DFT results

Task: estimate the HSE06+BSE result for InPS4 [I-4].
Answer: binding energy of the lowest Q = 0 exciton 0.383 eV and BSE refractive index at 589 nm 2.578
In the lab, it shows a refractive index of 2.3495 (at 643.8 nm, in the basal plane).